1. Al2Ti2GeO9 (space group No. 15): r²SCAN total magnetic moment per atom 0.0 μ_B/atom
2. LiFe2CrV2O8 (space group Cm): r2SCAN+U total magnetic moment per atom 0.0 μ_B/atom
3. SrCaMgAl3Si3P (space group No. 6): r²SCAN total magnetic moment per atom 0.0 μ_B/atom
4. TlAlTe2 (space group I4/mcm): r2SCAN+rVV10 total magnetic moment per atom 0.0 μ_B/atom